DFT results

amorphous W59Mo31B10 alloy; DFT (r2SCAN) (remark: a learned potential made the glass; some cells are partly ordered; this method failed its lab check); total thermal conductivity at room temperature: 5.88 W/m-K; κ_e at room temperature: 5.30 W/m-K; phonon contribution to the thermal conductivity at room temperature: 0.58 W/m-K
a-Ti0.9Ge0.1O2; r²SCAN+rVV10 (remark: a learned potential made the glass); density: 4.02 g/cm^3
a-Al2O3-Nb2O5-La2O3 (24 mol% Nb2O5 and 6 mol% La2O3, balance Al2O3); r²SCAN+rVV10 (remark: a learned potential made the glass); vibrational specific heat (harmonic, T = 500 K): 0.751 J g⁻¹ K⁻¹; vibrational specific heat (harmonic, T = 600 K): 0.787 J g⁻¹ K⁻¹
amorphous Ti50La26Si24 oxide; r²SCAN+rVV10 (remark: a learned potential made the glass; this method failed its lab check; its conductivities tend to be low); 100 K thermal conductivity by the Allen-Feldman (AF) method: 0.407 W/m-K; 150 K thermal conductivity by the Allen-Feldman (AF) method: 0.570 W/m-K; 200 K thermal conductivity by the Allen-Feldman (AF) method: 0.688 W/m-K; 250 K thermal conductivity by the Allen-Feldman (AF) method: 0.773 W/m-K; 400 K thermal conductivity by the Allen-Feldman (AF) method: 0.915 W/m-K; 500 K thermal conductivity by the Allen-Feldman (AF) method: 0.961 W/m-K